DFT results

Within DFT (r2SCAN), Ca4Ti3O10 (space group Pbca) is found to have a 3d orbital population per Ti atom (occupied states) of 2.0, a centre of gravity of the occupied Ti 3d states with respect to the top of the valence band of -2.98 eV, a 2p orbital population per O atom (occupied states) of 5.1 and a centre of gravity of the occupied O 2p states with respect to the top of the valence band of -1.88 eV.
Within DFT (r2SCAN), cubic AlMgNbOs (space group #216) is found to have a 4d orbital population per Nb atom (occupied states) of 4.6, a centre of gravity of the occupied Nb 4d states with respect to the top of the valence band of -2.36 eV, a 5d orbital population per Os atom (occupied states) of 7.2, a centre of gravity of the occupied Os 5d states with respect to the top of the valence band of -2.55 eV, a 3p orbital population per Al atom (occupied states) of 2.7 and a centre of gravity of the occupied Al 3p states with respect to the top of the valence band of -3.12 eV.
monoclinic AgAu₄Ga₂ (space group #12) was studied in DFT (r2SCAN), where its 4p orbital population per Ga atom (occupied states) equals 2.4 and its centroid of the occupied Ga 4p PDOS (EF = 0) equals -4.11 eV.
orthorhombic Ge₂LaRu (space group #62) was studied in DFT (r2SCAN), where its 4s orbital population per Ge atom (occupied states) equals 1.3, its centroid of the occupied Ge 4s PDOS (EF = 0) equals -8.75 eV, its 4p orbital population per Ge atom (occupied states) equals 2.7 and its centroid of the occupied Ge 4p PDOS (EF = 0) equals -3.01 eV.
hexagonal Ga₃IrNi₂Ti₃ (space group #189) was studied in DFT (r2SCAN), where its 4s orbital population per Ga atom (occupied states) equals 1.2, its centroid of the occupied Ga 4s PDOS (EF = 0) equals -7.36 eV, its 4p orbital population per Ga atom (occupied states) equals 2.6 and its centroid of the occupied Ga 4p PDOS (EF = 0) equals -3.43 eV.
Within DFT (r2SCAN), TbTi2Ga4 (space group I4/mmm) is found to have a 5d orbital population per Tb atom (occupied states) of 2.3, a centroid of the occupied Tb 5d PDOS (EF = 0) of -2.30 eV, a 3d orbital population per Ti atom (occupied states) of 2.9, a centroid of the occupied Ti 3d PDOS (EF = 0) of -1.49 eV, a 4s orbital population per Ga atom (occupied states) of 1.1 and a centroid of the occupied Ga 4s PDOS (EF = 0) of -6.76 eV.
monoclinic C₃In₃Nb₄V₂ (space group #15) was studied in DFT (r2SCAN), where its 4d orbital population per Nb atom (occupied states) equals 4.1, its centroid of the occupied Nb 4d PDOS (EF = 0) equals -3.19 eV, its 3d orbital population per V atom (occupied states) equals 3.8, its centroid of the occupied V 3d PDOS (EF = 0) equals -2.34 eV, its 5s orbital population per In atom (occupied states) equals 1.1 and its centroid of the occupied In 5s PDOS (EF = 0) equals -6.08 eV.
Within DFT (r2SCAN), CaYAuSe3 (space group Cmcm) is found to have a 4d orbital population per Y atom (occupied states) of 1.9, a 5d orbital population per Au atom (occupied states) of 9.6, a centre of gravity of the occupied Au 5d states with respect to the top of the valence band of -4.08 eV, a 4p orbital population per Se atom (occupied states) of 4.9 and a centre of gravity of the occupied Se 4p states with respect to the top of the valence band of -2.76 eV.